Calculated properties

melt-quenched amorphous InGaZnO4 (quench rate 270 K/ps), Zn atom (bonded to 5 O; to 6 O without the defect; 2.28 Å from the defect) at interstitial H (charge -1; as a hydroxyl; nearest metals Zn at 2.2 Å, Zn at 2.3 Å, In at 2.5 Å, In at 2.6 Å and In at 2.7 Å) by LAK on r²SCAN geometries (remark: such values missed their lab check; a learned potential made the glass; metals trap two of the electrons, and in HSE06 such forms are almost never as stable as charge +1; includes a lasting rearrangement of the glass) → zinc-67 quadrupolar coupling C_Q -18.4 MHz